Computed values

At the r2SCAN level, crystalline InGaZnO₄ (R3m) containing 4.9×10²⁰ cm⁻³ of substitutional W on 4% of the In positions (Ga and Zn separated into different layers, periodic neutral dopants, undoped r2SCAN lattice parameters, site sym. 3m, w/o SOC) (remark: not checked against measurements; dopant states pin the Fermi level, so the carrier count is an estimate) shows an rms electron–impurity matrix element times supercell volume at momentum transfer 0.50 Å⁻¹, 0.80 eV from the band edge of 55 eV Å³.